diamond cubic Si (space group Fd-3m), Au–C defect pair (Au_{Si}–C_{Si}), charge 0, Cs but nearly C3v symmetry, local vibrational mode: the highest of 2 | r²SCAN | proportion of the vibrational mode's kinetic energy localised on the carbon of the defect 0.79 | largest single-atom fractional contribution to the mode kinetic energy among the 3 Si neighbors 1.94 Å away from the C of the defect 0.13 | fraction of the mode's kinetic energy on a Si atom 1.94 Å from the defect's C atom (2nd largest fraction among 3 such atoms) 0.04 | fraction of the mode's kinetic energy on a Si atom 1.94 Å from the defect's C atom (3rd largest fraction among 3 such atoms) 0.03 | angular deviation from ⟨111⟩ of the motion of the carbon atom in the defect 20 deg
Sc/F co-doped SrTiO₃ perovskite (1 Sc replacing Ti and 1 F replacing O per 8 f.u.), Cm symmetry, lowest in energy of the configurations tested, zero-stress cell, axes a_pc ≤ b_pc ≤ c_pc, single domain at constant strain and 0 K | LDA (remark: the same calculation in r2SCAN+rVV10 missed its lab check; a very soft mode makes the permittivity uncertain along one axis; the cell is polar, so this may be a frozen ferroelectric's response; omits the quantum motion that keeps real SrTiO3 non-polar) | average static dielectric constant 290 | static dielectric constant along a 169 | static κ along the b axis 351 | zero-frequency relative permittivity for E ∥ c 351